c-silicon, Ge-vacancy complex, charge -1, spin 3/2, about C3v symmetry, nucleus: Si with 4 Si at 2.36 to 2.37 Å, 2.37 Å from the atom with the most spin, mean of 3 alike
functional: r2SCAN on HSE06 geometries
remark: the ground state is unsure; rough, as it's sensitive to the k-mesh; the isotropic part lacks core polarization
Fermi-contact hyperfine coupling a for silicon-29: -5.51 MHz
²⁹Si anisotropic hyperfine parameter b (with A∥ = a + 2b): -1.37 MHz